Calculated properties

ZrTi₂Pd₄As₄ (Pm) by r²SCAN → bulk modulus B 137 GPa
HfNiCuZn (F4̄3m) by r²SCAN → bulk modulus B 156 GPa